First-principles data

crystal & space group & functional & result \\
\hline
AlBe$_{3}$NbTi & P6$_{3}$mc, no. 186 & r2SCAN & largest atomic moment 0.56 μB; magnetisation 0.22 T; size of the spin polarisation at Fermi level 26 %; lead of parallel spins over the best other order 2 meV per magnetic atom \\
BeOs$_{3}$Sc$_{3}$Si$_{2}$ & P$\bar{6}$2m, no. 189 & r2SCAN & formation energy -0.70 eV/atom \\
Si2H5Cl3 & P1 & r²SCAN+D4 & magnetic moment 0.00 μB/atom \\
Cr$_{2}$MgK$_{4}$F$_{11}$ & P4/mmm, no. 123 & a test of r²SCAN+U's magnetic order (no splitting calculated) & mean altermagnetic splitting in HSE06 0.000 eV \\
Al$_{2}$Co$_{2}$La & I4/mmm, no. 139 & r2SCAN & largest atomic moment 1.21 μB; magnetisation 0.00 T; size of the spin polarisation at Fermi level 0.0 %; lead of parallel spins over the best other order -52.7 meV per magnetic atom \\
Rh$_{5}$GdH$_{4}$ & Cccm, no. 66 & r2SCAN & volume 11.2 Å³/atom \\
orthorhombic CeNi5Ge3 & Cmcm & r2SCAN & volume 14.7 Å³/atom \\
PdNiPbF$_{6}$ & P2$_{1}$, no. 4 & r²SCAN+U & volume 14.9 Å³/atom \\